* CdZnMg4S6 (C2/m, No. 12), 10 GPa: DFT-r2SCAN maximum distance from Zn to its first-shell neighbors 2.506 Å, volume change -9.407 %